Computed values

ωB97X-D3(BJ) predicts that gaseous Ge(OH)(Me-amd)⁺ (doublet, cation of: (N,N'-dimethylacetamidinato)(hydroxo)germanium) has an energy of zero-point vibrations of 3.972 eV.
ωB97X-D3(BJ) predicts that gaseous CH2FI (name: fluoroiodomethane) has an energy of zero-point vibrations of 0.823 eV, a lowest harmonic vibrational frequency of 279 cm^-1 and a largest harmonic wavenumber of 3207 cm^-1.
ωB97X-D3(BJ) gives gaseous HfMeCl⁺ (doublet, cation of: chloro(methyl)hafnium) an energy of zero-point vibrations of 0.947 eV and a largest harmonic wavenumber of 3125 cm^-1.
ωB97X-D3(BJ) predicts that gaseous LuF3⁻ (doublet, anion of: lutetium trifluoride) has an energy of zero-point vibrations of 0.119 eV.
ωB97X-D3(BJ) predicts that gaseous ZrCl3(OPh) (name: trichloro(phenoxo)zirconium) has an energy of zero-point vibrations of 2.703 eV.
ωB97X-D3(BJ) predicts that gaseous W(NtBu)2(NMe2)⁺ (singlet, cation of: bis(tert-butylimido)(dimethylamido)tungsten) has an energy of zero-point vibrations of 9.231 eV.
ωB97X-D3(BJ) gives gaseous SiMe3(vinyl) (name: vinyltrimethylsilane) an energy of zero-point vibrations of 4.198 eV.
ωB97X-D3(BJ) gives gaseous AsFBr⁻ (singlet, anion of: bromofluoroarsenic) (remark: a ground state's spin is unsure) an energy of zero-point vibrations of 0.061 eV.